DFT results

MgYLa₂N (P4/mmm, No. 123) was studied in r2SCAN+rVV10, where its density of states at the Fermi energy equals 0.83 per eV per atom.
Within r2SCAN meta-GGA, Al₅CoSc₃ (Amm2, No. 38) is found to have a density of states at the Fermi energy of 0.46 per eV per atom.
Ga₃Cu₂Mg₃ (Cmcm, No. 63) was studied in r2SCAN meta-GGA, where its density of states at the Fermi energy equals 0.31 per eV per atom.
Sn₃GaAu₄La₂ (P4̄m2, No. 115) was studied in r2SCAN meta-GGA, where its density of states at the Fermi energy equals 0.36 per eV per atom.
Within r2SCAN meta-GGA, UPuFeRu (F-43m) is found to have a density of states at the Fermi energy of 0.88 per eV per atom.
AuCu₃Ba₂Sb₄ (P4̄m2, No. 115) was studied in r2SCAN meta-GGA, where its density of states at the Fermi energy equals 0.34 per eV per atom.
Within r2SCAN meta-GGA, AgRuY₃ (C2/m, No. 12) is found to have a density of states at the Fermi energy of 0.60 per eV per atom.
Sn₃AuCa₃Ge₂ (P6̄2m, No. 189) was studied in r2SCAN meta-GGA, where its density of states at the Fermi energy equals 0.37 per eV per atom.
Rh₅Mn₂SiB₂ (P4/mbm, No. 127) was studied in r2SCAN meta-GGA, where its density of states at the Fermi energy equals 0.19 per eV per atom.
CaFe₂As₂ (calcium iron arsenide) (I4/mmm, No. 139) was studied in r2SCAN meta-GGA, where its density of states at the Fermi energy equals 0.11 per eV per atom.
Within r2SCAN meta-GGA, PtPd₂LaP (P4/nmm, No. 129) is found to have a density of states at the Fermi energy of 0.39 per eV per atom.
Within r2SCAN meta-GGA, SnTbGe (Cmcm, No. 63) is found to have a density of states at the Fermi energy of 0.40 per eV per atom.